the gas-phase ion-pair formation e⁻ + AcOnBu → CH3CH2CH2CH2O⁻ + CH3CO⁺ + e⁻, parent molecule: butyl acetate by B2GP-PLYP-D3(BJ)//ωB97X-D3(BJ) (remark: not checked against measurements) => thermochemical onset at 0 K 9.40 eV
reaction Al(acac)(CH3)* → Al(CH3)* + acac* on Rh(211), acac: acetylacetonate by harmonic transition-state theory on r2SCAN+rVV10//rev-vdW-DF2 (remark: the same calculation in rev-vdW-DF2 missed its lab check on barriers; DFT didn't follow the whole path; the slab's lower magnetic state isn't used) => log10 of the forward rate constant in s⁻¹ at 200 °C -0.5, log10 of the forward rate constant in s⁻¹ at 300 °C 2.1, log10 of the forward rate constant in s⁻¹ at 400 °C 3.9, log10 of the backward rate constant in site⁻¹ s⁻¹ at 300 °C and unit coverages 4.8
rutile tin dioxide (space group P4_2/mnm), substitutional boron impurity at the oxygen site by DFT-r2SCAN => nearest-neighbor B-O distance (charge state +5) 1.48 angstrom, boron displacement from the lattice site in the +5 charge state 1.84 angstrom, nearest-neighbor B-O distance (charge state +3) 1.50 angstrom, boron displacement from the lattice site in the +3 charge state 2.99 angstrom
2H-tungsten diselenide (space group P6_3/mmc), substitutional chromium impurity at the tungsten site by DD-RSH-CAM => nearest-neighbor Cr-Se distance (charge state 0) 2.49 angstrom, chromium displacement from the lattice site in the 0 charge state 0.01 angstrom, nearest-neighbor Cr-Se distance (charge state -1) 2.49 angstrom, chromium displacement from the lattice site in the -1 charge state 0.09 angstrom, nearest-neighbor Cr-Se distance (charge state -2) 2.48 angstrom, chromium displacement from the lattice site in the -2 charge state 0.11 angstrom